Computed values

Formula & Symmetry & Method & Computed bandgap [eV] \\
\hline
Cd4CsAs3 & P4/mmm & M08-HX & 2.72 \\